Simulation summary

| Compound | Symmetry | Functional | N(EF) including spin-orbit coupling [per eV per atom] |
|---|---|---|---|
| tetragonal BiPd₆V | #123 | r²SCAN | 0.58 |